Computed values

| compound | space group | functional | hole effective mass (harmonic mean over directions) [m₀] |
|---|---|---|---|
| B3NPAs | P3m1, no. 156 | r²SCAN | 0.268 |